{"compound": "unmodified copper (110)", "system": "ordered monolayer of the carboxylic acid C5H10O2 (R-COOH → RCOO* + ½ H2, R = butyl), 5.58 molecules per nm², 1 per cell", "method": "rev-vdW-DF2", "remark": "this kind of calculation missed its lab check; such tilts were far too large", "tilt angle of the tails relative to the surface normal [°]": 34}